First-principles data

AuAg2Ba5O (Cmc21) by r²SCAN => formation energy -0.87 eV per atom
Rb3Ag3MgBr8 (R-3m) by r²SCAN+rVV10 => formation energy -1.26 eV per atom
Au8La3Ge3 (C2/m) by r²SCAN => formation energy -0.66 eV per atom
Al3Ti2Hf2 (P6/mmm) by r²SCAN => formation energy -0.46 eV per atom
Zn5Ag2Pd (I4/mmm) by r²SCAN => formation energy -0.18 eV per atom
ZnC2O4N4H6 (Pc) by r²SCAN+rVV10 => formation energy -0.69 eV per atom
PuTlNaBr6 (P-31c) by r²SCAN+rVV10 => formation energy -1.49 eV per atom
Fe5Ni (Cmmm) by r²SCAN => formation energy -0.04 eV per atom